According to DFT (r2SCAN), Nb$_{2}$MoCrN$_{4}$ (Pm) has an a-axis length of 5.003 Å, a b-axis lattice constant of 2.913 Å and a length of lattice vector c of 11.15 Å.